[ωB97M-V//ωB97X-D3(BJ)] gas-phase dissociation TaCl4(OEt)⁺ → TaCl4 + OEt⁺ (rearranged) (remark: not checked against measurements): dissociation energy D_0 = 0.53 eV
[PBE0-D3(BJ)//ωB97X-D3(BJ)] gas-phase DI process e⁻ + AlH(OSiH3) → 2e⁻ + AlH⁺ + SiH3O (remark: not checked against measurements): Eth (thermochemical, 0 K) = 12.40 eV
[ωB97M-V//ωB97X-D3(BJ)] gaseous CH3C(CH2)C(CH)CH3 (remark: not checked against measurements): adiabatic EA = 1.10 eV
[ωB97X-D3(BJ)] gaseous SnMe3Cl⁻, doublet, anion of: chlorotrimethyltin: ZPE = 2.900 eV
[LDA] (Y, Ta)-codoped t-HfO2 (P42/nmc) with dopants on 3.12% and 3.12% of cation sites, respectively, 0 GPa, Hf30YTaO64 quasirandom supercell, single configuration (remark: not checked against measurements): shortest cell edge in the pseudocubic setting = 5.007 angstrom, middle pseudocubic lattice parameter = 5.013 angstrom, pseudocubic long-axis length = 5.106 angstrom
[RPBE] Σ13 (31-40)[0001] symmetric tilt grain boundary in hcp Zr (remark: the same calculation in r2SCAN missed its lab check; may depend on the cell's size; the boundary is a wide layer): GB energy = 0.493 J m-2
[ωB97X-D3(BJ)] gaseous GaH2(NHtBu)⁻, doublet, anion of: (tert-butylamido)dihydridogallium (remark: the ion is at best metastable): Hirshfeld charge on Ga = -0.11 e, partial charge (Hirshfeld) per terminal H on the central Ga = -0.22 e, Hirshfeld charge on the tert-butylamido ligand = -0.46 e, Hirshfeld spin population ρ_spin(Ga) = 0.73, Hirshfeld spin population per terminal H on the central Ga = 0.05, Hirshfeld spin population on the tert-butylamido ligand = 0.16
[DD-PBE0 on HSE06 geometries] InGaZnO4 (No. 10), N_{O}–v_{In} complex, Ga and Zn ordered in rows, charge 0, spin 1, on the In site with 6 O at a mean 2.19 Å and the O site with 1 Ga and 3 In at a mean 2.15 Å, about C1 symmetry, nucleus: Ga with 5 O at 1.86 to 2.09 Å, 4.49 Å from the atom with the most spin (remark: the isotropic part lacks core polarization): isotropic hyperfine parameter a(⁶⁹Ga) = -2.12 MHz, axial hyperfine coupling constant b of ⁶⁹Ga (with A∥ = a + 2b) = 0.18 MHz
[DD-PBE0] F on O's site in amorphous In-Ga-Zn oxide (In:Ga:Zn = 2:1:1), at an O site originally bonded to Ga at 1.87 Å, In at 2.05 Å, In at 2.14 Å, Fermi level at the conduction band minimum, against ½F2 and ½O2 (remark: a learned potential made the glass; not checked against measurements; one site in one model; includes a lasting rearrangement of the glass): formation energy in charge state -1 = 0.08 eV
[r2SCAN+rVV10//rev-vdW-DF2] SiHF2 adsorbed on Ru(0001) (remark: the same calculation in rev-vdW-DF2 missed its lab check): ΔEf (vs. HF(g), SiH4(g), H2(g)) = -4.85 eV
[rev-vdW-DF2] hydroxylated (001) surface of monoclinic HfO2 with 7.6 bridging OH groups per nm², band of the antisymmetric Hf-O stretch of O bonded to three Hf (mixed with the skeletal bend at Hf bonded to seven O; the 3rd highest in wavenumber of 3 such; one mode per cell) at the reacting site after the step O-H* + HfCl4 → O-HfCl3* + HCl, lateral cell size 1.1 nm² (remark: not checked against measurements; the product may have lower forms; less sure, as it couples to atoms that were held): surface-normal component of the infrared intensity per cell = 0.7 km/mol
[LDA] Mg and Si co-doped wurtzite AlN (12.5% and 12.5% of cation sites, respectively), 0 GPa, Al36Mg6Si6N48 quasirandom supercell, single configuration (remark: the same calculation in r2SCAN+rVV10 missed its lab check): ordinary component of the high-frequency dielectric tensor, E ⊥ c = 4.50, ion-clamped dielectric constant parallel to c = 4.74
[PBE0-D3(BJ)] gaseous Ti(tBu)4: Ti-C bond length (central atom to ligand) = 2.129 angstrom, IAO net atomic charge on the central titanium atom = 1.33 e, QTAIM atomic charge q(Ti) at the central atom = 1.86 e
[HSE06 on r2SCAN geometries] amorphous multicomponent oxide with In, Ga and Zn cations in a mole ratio of 1:3:6, Ga atom (neighbours O at 1.81, 1.85, 1.90 and 1.92 Å; nearest metal In at 2.91 Å; 2.73 Å from the defect) at interstitial H (charge 0; as H on metal; nearest metals Zn at 1.8 Å, Zn at 2.4 Å, Ga at 2.7 Å, Ga at 2.8 Å and In at 3.3 Å) (remark: a learned potential made the glass; the structure isn't a minimum in HSE06; this form is never the stable one in HSE06): s-channel spin population in the atom's projector augmented-wave sphere = -0.001 electrons, p-orbital spin population in the atom's PAW sphere = -0.002 electrons, net spin of d character in the atom's projector augmented-wave sphere = 0.000 electrons
[r2SCAN] amorphous multicomponent oxide with In, Ga and Zn cations in a mole ratio of 5:1:6, O atom (bonded to 2 In, 1 Ga and 1 Zn at 1.92 to 2.40 Å), melt-quench model no. 4, without defects (remark: such values missed their lab check; a learned potential made the glass): C_Q (e²qQ/h) of ¹⁷O = -2.65 MHz, electric field gradient asymmetry parameter = 0.87
[r2SCAN+rVV10] originally adsorbate-free amorphous Al2O3 following an uptake of 2.7 HCl per nm², lateral cell area of 1.11 nm² (remark: a rebuilt layer, which a real surface needn't reach; one patch of a glass that a learned potential made): avg. Bader partial charge, added H on 1 O = 0.63 e, d(H-O), mean for added H bonded to 1 O = 0.987 angstrom
[rev-vdW-DF2] CH2NH* dissociation to CH2N* + H* on the CoSi(100) surface exposing both Co and Si (remark: not checked against measurements): ΔE_rxn (species adsorbed separately) = 0.56 eV
[optB88-vdW//rev-vdW-DF2] CH3CH2CH2CH3/MoSi2(110) (tetragonal phase, Mo/Si-terminated) (remark: the same calculation in rev-vdW-DF2 missed its lab check): E_ads (negative if bound) = -0.62 eV, formation energy (reference species: CH4(g), H2(g)) = 1.34 eV
[r2SCAN] Σ39 (752)[-111] symmetric tilt grain boundary in diamond-cubic Si (remark: not checked against measurements): GB energy = 0.628 J m-2, BFV (boundary free volume per unit area) = 0.06 angstrom
[r2SCAN+rVV10] antipolar Pbca phase of Hf0.5Zr0.5O2 with Ga substituted on 6.25% of the cation sites and 1.56% of the O sites vacant for charge compensation, Hf15Zr15Ga2O63 SQS supercell, one configuration, matched to the polar phase's (111) plane at -2% biaxial strain, own lowest-energy orientation (remark: not checked against measurements): shortest cell edge in the pseudocubic setting = 4.965 angstrom, middle pseudocubic lattice parameter = 5.030 angstrom, pseudocubic long-axis length = 5.188 angstrom
[RPBE] Ga3≡N• dangling bond near the Al2O3/Al0.25Ga0.75N(0001) interface, 1.0 Å into the Al0.25Ga0.75N from interface 2, the N face, (000-1), of Al0.25Ga0.75N against Al2O3, total charge 0, reaction: N-H + H′2 → N-H′ + HH′ (remark: one path at one site in one model; not checked against measurements): initial-state energy relative to the isolated neutral passivated site and gas-phase H2 = 1.37 eV, transition-state energy relative to the isolated neutral passivated site and gas-phase H2 = 3.23 eV, FS energy vs. lone neutral passivated center and H2(g) = 1.37 eV
[transition-state theory on r2SCAN+rVV10] amorphous SiO2 surface with an OH density of 4.1 nm⁻², reaction [C2HN3]H* + RuO4 → [C2HN3]ORuO2(OH)* at a full inhibitor layer of 1,2,4-triazole (bound by triazole + OH* → C2H2N3* + H2O; 3.4 per nm²), in-plane cell area 1.45 nm², pressure of the gas 10 Pa (remark: not checked against measurements; one patch of a glass that a learned potential made; the slab has a lower form; with estimated vibrations): log10 of the net rate per site in s⁻¹ at 150 °C, for this reaction in the absence of competing ones = -7.3, log10 of the net rate per site in s⁻¹ at 250 °C, for this reaction in the absence of competing ones = -5.9, log10 of the net rate per site in s⁻¹ at 350 °C, for this reaction in the absence of competing ones = -4.9
[scalar-relativistic CCSD(T)] neutral C atom interacting with a neutral Fe atom in vacuum, state: lowest found, energy reference: free atoms (remark: not checked against measurements): V(r = 0.1 Å) = 11117.7 eV, V(r = 0.125 Å) = 7753.6 eV, V(r = 0.15 Å) = 5654.0 eV, V(r = 0.2 Å) = 3240.3 eV, V(r = 0.25 Å) = 1993.2 eV, V(r = 0.3 Å) = 1303.1 eV
[r2SCAN+rVV10] polar orthorhombic (Pca21) ZrO2 with Cd on 9.38% of the cation sites and compensating vacancies on 4.69% of the O sites, 0 GPa, Zr29Cd3O61 quasirandom supercell, single configuration (remark: not checked against measurements; the polar phase is strongly distorted): direction-averaged optical permittivity = 4.94
[r2SCAN+rVV10] single Cu adatom on clean RuAl(110) (remark: this method missed its lab check on metal adatoms; the program warned about an electronic state; the slab's magnetism may be an artefact): adatom binding energy relative to the free atom (negative = bound) = -3.475 eV
[r2SCAN+rVV10] bare TiN(100) surface, MoF6 adsorbed on a full inhibitor layer of butanethiol (bound by BuSH → C4H9S* + ½ H2; 5.6 per nm²), less one molecule per cell,, lateral cell area: 1.78 nm² (remark: not checked against measurements; it binds more strongly between the inhibitors; the adsorbed precursor is ionized, so this holds only at about one per cell; the reference layer relaxed to a lower form): E_ads of the molecule (negative = bound) = -1.12 eV
[r2SCAN+rVV10+SOC] V_Mo in free-standing monolayer 2H-MoTe2 (remark: such values missed their lab check): (-/2-) level relative to the valence band maximum = 1.36 eV, (-/2-) level's depth below the conduction band minimum = -0.33 eV, ε(-1/-2) vs. vacuum = -3.58 eV
[ωB97M-V//ωB97X-D3(BJ)] gaseous Mo(MeCp)(CO)2, name: dicarbonyl(methylcyclopentadienyl)molybdenum (remark: a ground state's spin is unsure): adiabatic ionisation energy = 6.68 eV
[LAK + Landauer transport] bcc-Mo(110)/C40-VSi2(0001) heterointerface, stacking from bottom to top, 10:4 coincidence cell, strain ≤ 0.8%, close-packed rows rotated by 4° from one crystal to the next (remark: the same calculation in r2SCAN missed its lab check on sharp joins of pure metals; an idealized interface): RA product = 2.69 fΩ m², average electron reflection coefficient, incident from the bottom Mo = 79.5 %, mean electron reflection probability for incidence from the upper VSi2 = 43.1 %, Landauer G/A = 0.2275 ×10¹⁵ S/m²
[PBEsol] Σ83 (992)[1-10] symmetric tilt grain boundary in bcc Ta (remark: not checked against measurements; may depend on the cell's size): work of separation = 4.33 J m-2
[r2SCAN + defect scattering theory] Al2La (No. 227), La_{Al} center (remark: not checked against measurements): dilute-limit defect resistivity per at.% = 58.2 μΩ cm per at.%
[r2SCAN + one-dimensional multiphonon theory with HSE06 coupling] diamond-cubic Ge, Au_{Ge} center, μ_tot(q = -1) = 0 μB, μ_tot(q = -2) = 1 μB (remark: the spin is unsure; one charge would lose its carrier to a band; from an extrapolated curve; other routes probably dominate; such values missed their lab check badly, and real capture can be far faster): direct multiphonon-emission cross section for valence-band hole capture at room temperature, q = -2 = 2.9e-22 cm²